r2SCAN predicts that Sc3Ir3Co3Al2In in Imm2 has a mean interatomic distance between indium and its 8 nearest neighbouring atoms of 2.734 Å.

r2SCAN gives the Hf-Co-Al-In compound Hf₃Co₆AlIn₂ in Immm a mean interatomic distance between indium and its 8 nearest neighbouring atoms of 2.694 Å.